DFT results

[DFT-PBEsol] monoclinic SrBaRaSe₃ (space group C2/m, no. 12) (remark: doubtful: it relaxed to a cell whose proportions differ from the given one's by over 8%): bulk modulus = 40 GPa
[MACE-MPA-0+D3(BJ) (machine-learned potential)] rhombohedral Mg₂AsPS₆ (space group R3, no. 146): bulk modulus = 31 GPa
[DFT-HSE06] OsPSb (space group Pmn21): theoretical smallest direct gap = 1.647 eV
[r²SCAN+D4] rhombohedral AuKCsCl (space group R3m, no. 160): static dielectric constant = 6
[DFT (LDA)] Ga2NAs (space group P3m1), +1% biaxial strain in the (11-20) plane: energy relative to the unstrained cell = 1.601 meV/atom, mean in-plane stress, positive in tension = 1.707 GPa
[MACE-MPA-0 (machine-learned potential)] tetragonal Ti₂SrCa₂O₇ (space group I4/mmm, no. 139): shear modulus (Hill average) = 89.71 GPa, Young's modulus (Hill average) = 225.4 GPa, elastic constant C11 = 275.6 GPa, elastic constant C12 = 80.63 GPa, elastic constant C13 = 99.80 GPa, elastic constant C33 = 275.7 GPa
[DFT-r2SCAN] tetragonal Al₂LaSb (space group P4/mmm, no. 123), on the lattice of LaSn2Sb: density of states within about 0.2 eV of the Fermi level = 0.564 states/eV per atom, mean Fermi velocity = 7.132 10⁵ m/s
[DFT-HSE06] orthorhombic SnInRh (space group Ima2, no. 46): theoretical band gap = 0.0 eV
[r²SCAN+D3(BJ)] tetragonal ordered In₀.₈Ga₀.₂Sb (space group I4̄, no. 82): formation energy = -0.2 eV/atom
[DFT-r2SCAN] orthorhombic Pd₃Na₂Se₄ (space group Fmmm, no. 69): formation energy = -0.7 eV/atom
[DFT-PBEsol] hexagonal AlNb (space group P6₃/mmc, no. 194): resistivity from phonons at 300 K (in the basal plane) = 17.09 μΩ cm, resistivity from phonons at 300 K (along c) = 29.63 μΩ cm, electron-phonon coupling constant λ = 0.535, electrons' mean free path at 300 K = 6.092 nm
[DFT-HSE06] tetragonal CoW₂ (space group I4/mcm, no. 140): formation energy = 0.3 eV/atom